Simulation summary

| Formula | Symmetry | System | Theory | Remark | Result |
|---|---|---|---|---|---|
| silver aluminate | P6$_{3}$/mmc | point defect N$_\text{O}$, 1 out of 16 | GGA-PBEsol | doubtful: the moment doesn't fit the electron count, so bands are partly filled on this k-mesh | total magnetization of the cell 0.688 μ_B; maximum site-projected spin moment 0.130 μ_B |
| gadolinium monoxide | F$\bar{4}$3m | point defect Zr$_\text{Gd}$, 1 out of 16 | HSEsol | doubtful: the k-mesh, or the interpolation on it, may be too coarse | total magnetization of the cell 112.3 μ_B |